DFT results

When the band of the Ge-H stretch of GeH3 bonded to Si (mixed with the Si-H stretch of SiH bonded to three Si; one mode per cell) at the reacting site before the step GeH3* → GeH* + H2(g) (at two bonded surface atoms (Si-GeH3 and Si-H)) on otherwise H-covered Si(110) (1.3 nm² cell) is calculated with rev-vdW-DF2, the harmonic frequency ω is 2101 1/cm.